Computed values

Au2Pd6Pt in C2/m, V_Pd^0 center (next to 1 Au, 8 Pd and 3 Pt), vs. pure elements, 36 atoms/cell by HSE06 (remark: doubtful: it includes the strain energy of another functional's geometry) -> defect formation energy 1.2 eV
RuLa2Ca in C2/m, Ru_La^0 center (3-fold site), vs. pure elements, 24 atoms/cell by r²SCAN -> defect formation energy 2.0 eV
NaRuBi2O6 in R3, neutral Ru-on-Bi antisite (site 1 of 2), 30-atom cell, from the pure elements by PET-OMAD-S (machine-learned potential) -> defect formation energy 1.7 eV
ScBiSe in P4/nmm, neutral Bi-on-Se antisite, 24-atom cell, from the pure elements by PBEsol -> defect formation energy 2.0 eV
MnSc6As2 in P-62m, O_i^0 center, vs. pure elements, 27 atoms/cell by PBEsol -> defect formation energy -5.3 eV
Ag3SbF12 in P-1, neutral F vacancy (site 4 of 6), 32-atom cell, from the pure elements by PBEsol -> defect formation energy 1.8 eV
ordered ScAs0.25Sb0.75 in Cmmm, Sb_As^0 center, vs. pure elements, 32 atoms/cell by HSE06 (remark: doubtful: it includes the strain energy of another functional's geometry) -> defect formation energy 0.8 eV
Mo2LaRbO8 in P4/nnc, V_Mo^0 center, vs. pure elements, 24 atoms/cell by HSE06 -> defect formation energy 11.5 eV
ordered CdS0.25Se0.625Te0.125 in Cm, Te_Se^0 center (site 5 of 5), vs. pure elements, 32 atoms/cell by r²SCAN+D4 (remark: doubtful: it includes the strain energy of another functional's geometry) -> defect formation energy 0.5 eV
Zr2Sb in I4/mmm, V_Zr^0 center (5-fold site), 30-atom supercell, Zr-rich conditions by GAM (remark: doubtful: it includes the strain energy of another functional's geometry) -> defect formation energy 2.6 eV
Zr2S3 in P-31c, Zr_i^0 center, 40-atom supercell, Zr-rich conditions by r²SCAN -> defect formation energy -0.7 eV
CaAg6Al6 in C2/m, neutral Ca-on-Ag antisite (site 1 of 3), 26-atom cell, from the pure elements by PET-MAD-S 1.6 (machine-learned potential) -> defect formation energy -0.8 eV
PdMg3 in P63cm, O_i^0 center, 24-atom supercell, Mg-rich conditions by r²SCAN -> defect formation energy -3.9 eV
LiK2As in Cmcm, V_K^0 center, vs. pure elements, 32 atoms/cell by GAM (remark: doubtful: it includes the strain energy of another functional's geometry) -> defect formation energy 0.8 eV
Al3AuY4 in P4/mmm, V_Y^0 center (14-fold site), vs. pure elements, 32 atoms/cell by r²SCAN -> defect formation energy 1.6 eV
ordered In0.5Ga0.5Se0.5Te0.5 in P3m1, V_Se^0 center (site 1 of 3), vs. pure elements, 36 atoms/cell by HSE06+D3(BJ) (remark: doubtful: it includes the strain energy of another functional's geometry) -> defect formation energy 3.0 eV
AlNi8RhLa2 in Cmmm, V_Ni^0 center (next to 1 Al, 3 La, 7 Ni and 1 Rh), vs. pure elements, 36 atoms/cell by PET-OMat-S (machine-learned potential) -> defect formation energy 0.9 eV
Nb3Ta3AsP5 in Cm, P_Ta^0 center (site 1 of 3), vs. pure elements, 36 atoms/cell by MACE-MPA-0 (machine-learned potential) -> defect formation energy 2.9 eV
CuF3 in Im-3, Cu_i^0 center, 32-atom supercell, F-rich conditions by HSE06 (remark: doubtful: it includes the strain energy of another functional's geometry) -> defect formation energy 1.4 eV
NbHf4TiC6 in P3m1, V_C^0 center (site 4 of 6), vs. pure elements, 48 atoms/cell by r²SCAN+SOC (remark: doubtful: it includes the strain energy of another functional's geometry) -> defect formation energy 1.4 eV
Cu4PdCa2Ge3 in P-4m2, Ge_i^0 center, vs. pure elements, 30 atoms/cell by r²SCAN -> defect formation energy 1.5 eV
GaZnIr2 in P4/mmm, Ga_Zn^0 center, vs. pure elements, 32 atoms/cell by HSE06 (remark: doubtful: it includes the strain energy of another functional's geometry) -> defect formation energy -0.9 eV
BiPd2Sr in R-3m, V_Sr^0 center, vs. pure elements, 32 atoms/cell by HSE06 (remark: doubtful: it includes the strain energy of another functional's geometry) -> defect formation energy 3.5 eV
W2Mo2Ir3Pt in Pmm2, neutral Mo vacancy, 32-atom cell, from the pure elements by r²SCAN -> defect formation energy 3.1 eV
ZnIr7 in Fm-3m, V_Zn^0 center, 32-atom supercell, Zn-rich conditions by PET-MAD-S 1.6 (machine-learned potential) -> defect formation energy 1.9 eV
GaIn2PAs2 in P1, V_Ga^0 center, vs. pure elements, 36 atoms/cell by HSE06 (remark: doubtful: it includes the strain energy of another functional's geometry) -> defect formation energy 4.6 eV
Al2NiIr2MnZr2 in P-4m2, V_Ir^0 center (site 1 of 2), vs. pure elements, 32 atoms/cell by PBEsol -> defect formation energy 2.5 eV
Mo4WTa3 in P4/mmm, Ta_Mo^0 center (8-fold site), vs. pure elements, 32 atoms/cell by PBEsol -> defect formation energy 0.4 eV
MgHf2Pd9 in P4/mmm, neutral Mg-on-Hf antisite, 24-atom cell, from the pure elements by PBEsol -> defect formation energy 2.0 eV
BiRhMg2O6 in R3, V_Bi^0 center, vs. pure elements, 40 atoms/cell by r²SCAN+SOC (remark: doubtful: it includes the strain energy of another functional's geometry) -> defect formation energy 5.8 eV
ordered Si0.5Ge0.5 in R3, V_Ge^0 center (site 3 of 4), 48-atom supercell, Si-rich conditions by PBEsol -> defect formation energy 2.5 eV
Pt3RhCa2Si4 in P-4m2, V_Si^0 center (site 1 of 3), vs. pure elements, 40 atoms/cell by r²SCAN -> defect formation energy 1.2 eV